[r2SCAN] InAuLa (No. 62): formation energy = -0.8 eV/atom
[r2SCAN] Ga₂Zn₅Cu₁₂ (No. 12): formation energy = -0.1 eV/atom
[r2SCAN+rVV10] AlFrSe₂ (No. 15): formation energy = -1.4 eV/atom
[r2SCAN+rVV10] NaSbTe2 (R-3m): formation energy = -0.5 eV/atom
[r2SCAN+U] CrLi₅Br₂Cl₆ (No. 65): formation energy = -1.8 eV/atom
[r2SCAN] Al₄Sc₃Si₂ (No. 189): formation energy = -0.5 eV/atom
[r2SCAN+rVV10] In₄CdI₆ (No. 128): formation energy = -0.6 eV/atom
[r2SCAN] Ga₃IrBa (No. 2): formation energy = -0.5 eV/atom
[r2SCAN+U] MnAcBaO₄ (No. 107): formation energy = -3.0 eV/atom
[r2SCAN] FeLa₂C₄ (No. 72): formation energy = -0.2 eV/atom
[r2SCAN+rVV10] Rb2NaLiTe2 (Ibam): formation energy = -1.2 eV/atom
[r2SCAN] orthorhombic-I ZrO2 (Pbca): formation energy = -3.7 eV/atom [experimental value: ZrO2 (phase not stated): formation enthalpy -1100 kJ/mol (293 K)]
[r2SCAN+rVV10] NpTl₂I₂Cl₄ (No. 12): formation energy = -1.5 eV/atom
[r2SCAN+rVV10] Sn₂Sr₆NS (No. 225): formation energy = -1.1 eV/atom
[r2SCAN] In₃AgPd₂Mg₃ (No. 189): formation energy = -0.4 eV/atom
[r2SCAN] Mg₄ScSr (No. 216): formation energy = 0.0 eV/atom